Au6 Cd1 Pd1 [I4/mmm, no. 139] was studied in PET-OMat-S (machine-learned potential) (remark: without LO-TO splitting), where its ω_max(Γ) equals 146 1/cm. AgZr2Al [P4/mmm] (on the lattice of MgZr2Al) was studied in DFT-PBEsol, where its density of electronic states g(E) within roughly 0.2 eV on either side of the Fermi level equals 0.909 states/eV per atom and its average Fermi velocity equals 3.814 10⁵ m/s. Within TASK, Cd3 Li1 O4 Rb1 [Cm, no. 8] is found to have a theoretical electronic band gap of 2.05 eV. CaPdAlSi2 [I-4m2] (+3.6% biaxial strain in the (100) plane) was studied in r2SCAN+SOC, where its density of electronic states g(E) within roughly 0.2 eV on either side of the Fermi level equals 0.204 states/eV per atom, its strain energy Es equals 27.53 meV/atom and its average in-plane stress (σxx + σyy)/2 (tensile > 0) equals 6.689 GPa. Al1 Hf1 O6 Ta1 [P42nm, no. 102] (on the lattice of ScHfTaO6) was studied in DD-r2SCANH, where its theoretical Eg^dir equals 5.241 eV. Within LAK, Ga1 Mg2 [P4/nmm, no. 129] is found to have a density of electronic states g(E) within roughly 0.2 eV on either side of the Fermi level of 0.320 states/eV per atom. Within DFT-r2SCAN, ZrNi2Ag3 [P6/mmm] is found to have a density ρ of 8.907 g/cm^3, an avg. NN distance rNN of 2.658 Å, a cell parameter a of 5.158 Å, a unit-cell edge length c of 4.307 Å and a mean distance between the silver site and the 8 closest atoms of 2.598 Å. PtAl3 [Pmmn] was studied in DFT-HSE06, where its density of electronic states g(E) within roughly 0.2 eV on either side of the Fermi level equals 0.326 states/eV per atom. C1 O3 Rb1 [R-3c, no. 167] (-2.4% biaxial strain in the (11-20) plane) was studied in DFT-r2SCAN, where its unit-cell edge length c equals 20.60 Å, its density ρ equals 2.456 g/cm^3, its avg. NN distance rNN equals 1.584 Å, its smallest first-neighbour distance of rubidium equals 2.850 Å, its longest center-to-vertex distance in the Rb coordination polyhedron equals 2.908 Å and its strain along the (11-20) plane normal equals 2.397 %. Within DFT-r2SCAN, VHfNbC3 [P-3m1] is found to have a density ρ of 9.133 g/cm^3, an avg. NN distance rNN of 2.192 Å, a cell parameter a of 3.144 Å, a unit-cell edge length c of 15.22 Å and a mean distance between the niobium site and the 6 closest atoms of 2.224 Å. ordered SiS0.5TeSe0.5 [Cm, no. 8] was studied in evGW0@r2SCAN, where its theoretical electronic band gap equals 2.49 eV. InSbO3 [R3m] (at 1.5 GPa) was studied in DFT (LDA) (remark: without LO-TO splitting), where its ω_max(Γ) equals 694 1/cm. Within optB88-vdW, Ba2 O6 Sr1 W1 [Fm-3m, no. 225] is found to have an atomic volume of 16.3 Å³/atom. Within r2SCAN+D3(BJ), Ga1 In2 N6 Sc3 [P3m1, no. 156] (+3.38% shear strain between [1-100] and [0001]) is found to have a mean electronic dielectric constant ε∞ of 6.264 and a long-wavelength index of refraction (isotropic average) of 2.503. Within DFT-PBEsol, Al1 Hf1 Pd2 [P4/mmm, no. 123] is found to have a density ρ of 11.11 g/cm^3, an avg. NN distance rNN of 2.677 Å, a cell parameter a of 2.981 Å, a unit-cell edge length c of 7.037 Å and a mean distance between the aluminum site and the 8 closest atoms of 2.602 Å. Fe1 Ge1 N2 [P63/mmc, no. 194] was studied in DFT-PBEsol, where its heat of formation equals 0.16 eV atom⁻¹. C6N4 [P21/c] (at 1 GPa) was studied in HSE06+D3(BJ), where its theoretical electronic band gap equals 3.04 eV. Within TASK, YLuNbAsO8 [I-4m2] is found to have a me* of 1.76 mₑ. Ba1 Cu1 Zr1 [P4/nmm, no. 129] was studied in DFT-PBEsol, where its theoretical electronic band gap equals 0.00 eV. Within DFT-r2SCAN, ordered Hg0.25Zn0.75S [P-43m, no. 215] is found to have a heat of formation of -0.77 eV atom⁻¹. strontium indate [Fd-3m, no. 227] was studied in DFT-r2SCAN (remark: without LO-TO splitting), where its ω_max(Γ) equals 599 1/cm. Within DFT-PBEsol, Ir2 Rh1 Ta3 Zr6 [Cmmm, no. 65] (+1.5% biaxial strain in the (100) plane) (remark: without LO-TO splitting) is found to have an ω_max(Γ) of 211 1/cm. Within PET-OMat-S (machine-learned potential), Al4 Hf1 Sc1 [F-43m, no. 216] is found to have a polycrystalline longitudinal elastic wave velocity vl of 6.485 km s⁻¹, a S-wave velocity of the polycrystalline material of 4.068 km s⁻¹ and a Debye temperature derived from elastic moduli of 511.9 K. Ta2Se [P4/nmm] was studied in DFT (LDA), where its density of electronic states g(E) within roughly 0.2 eV on either side of the Fermi level equals 0.658 states/eV per atom. C1 Ga1 Ti2 [R3m, no. 160] was studied in HSE12s, where its theoretical electronic band gap equals 0.00 eV. Within DFT (LDA), Cs2KOI [P4/mmm] (remark: doubtful: the cell and its end members may not have kept one structure) is found to have an energy relative to the composition-weighted average of K3OI and Cs3OI in their Pm-3m forms of 11.39 meV/atom. As1 Cd1 N1 U1 [R-3m, no. 166] was studied in DFT-r2SCAN (remark: doubtful), where its atomic volume equals 19.5 Å³/atom. LuNi2Si2 [I4/mmm] was studied in DFT-r2SCAN, where its heat of formation equals -0.85 eV atom⁻¹. Hg3NI3 [Pm] was studied in DFT (LDA) (remark: doubtful: the gap is so narrow that the bands may be crossed or inverted), where its theoretical electronic band gap equals 0.09 eV. Within PET-OMAD-S (machine-learned potential), ScPd2In2 [P-3m1] is found to have a heat of formation of -0.69 eV atom⁻¹. Hf2Si [I4/mcm] (+1.2% biaxial strain in the (001) plane) was studied in DFT-r2SCAN (remark: without LO-TO splitting), where its ω_max(Γ) equals 343 1/cm. Within DFT-r2SCAN, Co1 Ir5 Ni3 [P31m, no. 157] is found to have a density ρ of 17.16 g/cm^3, an avg. NN distance rNN of 2.558 Å, a cell parameter a of 4.588 Å, a unit-cell edge length c of 6.349 Å, an Ir–neighbour distance averaged over the 12 closest atoms of 2.642 Å and a Co–neighbour distance averaged over the 12 closest atoms of 2.628 Å.